When sulfur trapped by the nickel vacancy in Ni$_{2}$Al$_{3}$ (P-3m1) (S next to 7 Al) is calculated with r²SCAN (remark: not checked against measurements; the lowest interstitial has a host atom off its site, which may take a high barrier to reach; in the undisturbed crystal it would dissolve less, bind to vacancies more strongly and perhaps move faster), the vacancy trapping energy of interstitial sulfur neglecting zero-point energy (positive when trapping is favorable) is 1.41 eV and the E$_{bind}$(S_i–vacancy) incl. ZPE (attraction positive) is 1.41 eV.

When sulfur trapped by the scandium vacancy in ScAl (Pm-3m) (S next to 7 Sc and 3 Al, one Al atom moved from its own site to a site of Sc) is calculated with r2SCAN+rVV10 on rescaled r2SCAN geometries (remark: not checked against measurements), the vacancy trapping energy of interstitial sulfur neglecting zero-point energy (positive when trapping is favorable) is 0.58 eV and the S–vacancy binding energy (relative to interstitial S, positive for attraction, with r2SCAN ZPE correction) is 0.61 eV.